Calculated properties

r2SCAN+U run on SrCeTi2O6 (space group No. 121) finished: local magnetic moment on Ce = 0.92 Bohr magnetons, local magnetic moment on Ti = -0.36 Bohr magnetons
r2SCAN meta-GGA run on NaEuTi2O6 (space group No. 31) finished: local magnetic moment on Eu = 5.99 Bohr magnetons
r2SCAN+U run on Cs3Ac3PuO8 (space group R-3m) finished: local magnetic moment on Pu = 3.59 Bohr magnetons
r2SCAN meta-GGA run on MnFe5 (space group Cm) finished: local magnetic moment on Mn = 3.51 Bohr magnetons
r2SCAN meta-GGA run on Fe2NiGa (space group No. 123) finished: local magnetic moment on Fe = 2.77 Bohr magnetons, local magnetic moment on Ni = 0.39 Bohr magnetons, local magnetic moment on Ga = -0.10 Bohr magnetons
r2SCAN meta-GGA run on Li3Mn2HfSe6 (space group C2/m) finished: local magnetic moment on Mn = 4.23 Bohr magnetons, local magnetic moment on Hf = 0.04 Bohr magnetons
r2SCAN meta-GGA run on Ti3FeRu4 (space group No. 123) finished: local magnetic moment on Fe = 3.42 Bohr magnetons
r2SCAN+U run on Rb2KNiF6 (space group No. 139) finished: local magnetic moment on Ni = 0.89 Bohr magnetons
r2SCAN+rVV10 run on SrCuCrTe3 (space group No. 63) finished: local magnetic moment on Cu = -0.05 Bohr magnetons, local magnetic moment on Cr = 3.36 Bohr magnetons
r2SCAN+rVV10 run on Tl2Mn2TiTe6 (space group No. 12) finished: local magnetic moment on Mn = 4.10 Bohr magnetons, local magnetic moment on Ti = 0.40 Bohr magnetons
r2SCAN+U+rVV10 run on Fr3Fe2Cl8 (space group No. 12) finished: local magnetic moment on Fe = 3.73 Bohr magnetons
r2SCAN meta-GGA run on Mn2FePt9 (space group No. 123) finished: local magnetic moment on Mn = 4.08 Bohr magnetons, local magnetic moment on Fe = 3.56 Bohr magnetons
r2SCAN meta-GGA run on CoPd3 (space group No. 139) finished: local magnetic moment on Co = 2.34 Bohr magnetons; vs experiment: CoPd3 (phase not stated): ordered moment 1.92 μB (for Co, neutron diffraction)
r2SCAN meta-GGA run on D019 Co3Pt finished: local magnetic moment on Co = 2.05 Bohr magnetons, local magnetic moment on Pt = 0.35 Bohr magnetons
r2SCAN+U run on Fr3VOF5 (space group No. 107) finished: local magnetic moment on V = 0.75 Bohr magnetons, local magnetic moment on O = -0.11 Bohr magnetons
r2SCAN+rVV10 run on CsK2VBr8 (space group P2/m) finished: local magnetic moment on V = 1.20 Bohr magnetons